With binary-encounter-Bethe (BEB) theory on Hartree-Fock orbitals with an ωB97M-V threshold, we obtain for gaseous FeCpCl(CO)2 (name: dicarbonylchloro(cyclopentadienyl)iron) (remark: not checked against measurements) a total ionization cross section at an incident electron energy of 8 eV of 0.00416 Å², a total ionization cross section at an incident electron energy of 10 eV of 0.225 Å², a total ionization cross section at an incident electron energy of 12 eV of 1.21 Å², a total ionization cross section at an incident electron energy of 15 eV of 3.08 Å² and a total ionization cross section at an incident electron energy of 20 eV of 6.65 Å².
Calculations on 6-atom Mg nucleus on an Ir(111) substrate (most stable structure that is 3D or stands on the surface) with r2SCAN+rVV10 yield a minimum Mg–Mg distance within the cluster of 2.95 Å, a distance to the nearest surface Ir atom of 2.59 Å, a cluster charge by Bader (QTAIM) partitioning of 5.49 e, a Hirshfeld-partitioned net spin moment on the supported cluster of 0.0 Bohr magnetons and an adhesion energy relative to the free cluster frozen in its supported geometry (positive = bound) of 13.22 eV.
Calculations on a B interstitial in diamond-cubic Ge (Fd3̄m) (N_defect = 1e20 cm^-3, charge state -1, free-carrier scattering omitted) with HSE06 (partly with r2SCAN force constants) + T-matrix and Boltzmann transport (remark: the same calculation in r2SCAN missed its lab check on dopants that give free carriers; rough, as its electronic state depends on the k-points) yield an avg. phonon-defect scattering rate (ΔIFC only, f = 0.5 THz) of 0.14 ns⁻¹, an avg. phonon-defect scattering rate (ΔIFC only, f = 1 THz) of 3.5 ns⁻¹, an avg. phonon-defect scattering rate (ΔIFC only, f = 1.5 THz) of 62 ns⁻¹, an avg. phonon-defect scattering rate (ΔIFC only, f = 2 THz) of 110 ns⁻¹, an avg. phonon-defect scattering rate (ΔIFC only, f = 3 THz) of 82 ns⁻¹ and an avg. phonon-defect scattering rate (ΔIFC only, f = 4 THz) of 72 ns⁻¹.
With PBEsol, we obtain for the band of the Si-O stretch of O bonded to Mo and Si (mixed with the Mo-O stretch of O bonded to Mo and Si; motion of the slab's own bonds; one mode per cell) at the reacting site after the step O-H* + MoO2Cl2 → O-MoO2Cl* + HCl on Si(111) with a full monolayer of OH groups in on-top sites (supercell cross-section 1.2 nm²) (remark: not checked against measurements; an idealized termination; the product may have lower forms; rough, from few k-points) an in-plane IR intensity per cell (x + y) of 4.6 km/mol.
With DD-RSH-CAM, we obtain for Cr on Y's site in YAG (Y3Al5O12) (Ia-3d) (remark: this method missed its lab check on levels) a PL band width W(300 K) for hole capture by the -1 state of 0.84 eV.
Calculations on the third transition state in the aqueous cleavage of the Si-Si bond of SiF3-SiH2SiH3 (a cluster model of silicon) by F⁻ (3 further explicit waters, etchant at 1 mol/L, associative path; at this point: Si-Si breaks) with ωB97M-V/SMD//B3LYP-D4 yield a Si-Si Wiberg bond order (bond to the leaving group) of 0.12, a net atomic charge of the silicon centre from intrinsic atomic orbitals of 2.03 e and an IAO charge on the leaving Si of -0.35 e.
With PBEsol on HSE06 geometries, we obtain for W on the Hf site paired with an O vacancy in monoclinic HfO₂ (charge +2, spin 1, on the O site with 3 Hf at a mean 2.08 Å, about C1 symmetry, nucleus: Hf with 7 O at 2.04 to 2.23 Å, 3.37 Å from the atom with the most spin) a Voronoi atomic spin population ρ of 0.012 electrons.
Calculations on the nearest metal to an H on metal at an O vacancy holding two H (charge 0) in amorphous 1:4:1 indium-gallium-zinc oxide with HSE06 on r2SCAN geometries (remark: such values missed their lab check; a learned potential made the glass; some sites include a lasting rearrangement of the glass) yield a gallium-71 quadrupolar coupling magnitude C_Q averaged across 11 sites where the atom is gallium of 23.5 MHz, a magnitude of the weakest ⁷¹Ga NMR quadrupolar coupling C_Q among 11 such Ga sites of 17.8 MHz, a max abs(C_Q) of ⁷¹Ga for 11 sites with Ga as that atom of 29.3 MHz and a 1σ dispersion of the absolute quadrupole coupling constant C_Q of gallium-71 over 11 sites occupied by gallium of 4.3 MHz.